Simulation summary

| formula | system | functional | remark | unit-cell edge length a [Å] | unit-cell parameter b [Å] | c [Å] |
|---|---|---|---|---|---|---|
| polar Pca2₁ phase of Hf0.5Zr0.5O2 with 3.12 cat.% Ca and compensating vacancies on 1.56% of O sites | (111) film, 0% biaxial strain, one Zr16Hf15CaO63 SQS | r2SCAN | not checked against measurements | 5.267 | 5.060 | 5.098 |